First-principles data

| Formula | Symmetry | System | Theory | Result |
|---|---|---|---|---|
| CuMg<sub>2</sub>AlSe<sub>4</sub> | I-42m, No. 121 | - | HSE06 | calculated smallest direct band-gap energy E<sub>g</sub>,dir 2.76 eV |
| Sc<sub>4</sub>Hf<sub>3</sub>O<sub>12</sub> | P-1, No. 2 | - | r2SCAN | calculated bandgap energy 4.78 eV |
| Mg4RhGa3 | Pmm2 | - | r2SCAN | formation energy -0.29 eV/atom |
| CaCu4P2 | P21/c | spin-orbit: if heavy | linear response in r2SCAN | electron-phonon coupling strength 0.35 |